Q: What does LDA on r²SCAN+rVV10 geometries give for a freestanding HfO2 membrane with (101) faces and 8 cation layers, derived from the polar oIII polymorph (Pca2_1) (polar axis c, with 3 HCl taken up on each face per 36 Å² cell, faces named by its polarization as cut) (remark: not checked against measurements)?
A: The ΔE_bulk of the parent phase relative to the m-phase (P21/c) is 48.6 meV per cation.

Task: estimate the PBEsol on r²SCAN+rVV10 geometries result for a freestanding ZrO2 membrane with (011) faces and 4 cation layers, derived from the polar oIII polymorph (Pca2_1) (polar axis c, bare, faces named by its polarization as cut) (remark: not checked against measurements).
Answer: ΔE_bulk of the parent phase relative to the m-phase (P21/c) 52.3 meV per cation

Q: What does PBEsol on r²SCAN+rVV10 geometries give for a slab model of the monoclinic Hf0.5Zr0.5O2 (110) surface (P21/c, free-standing, 3 cation layers) (Hf and Zr in alternate planes, bare) (remark: not checked against measurements)?
A: The ΔE_bulk of the parent phase relative to the m-phase (P21/c) is 0.1 meV per cation.